- WSnS4 (P3m1, No. 156): rev-vdW-DF2 density 5.811 g/cm³, mean distance to the nearest neighbour 2.500 Å, lattice constant a 3.471 Å, lattice constant c 11.80 Å, mean distance from the S site to its 3 nearest neighbours 2.501 Å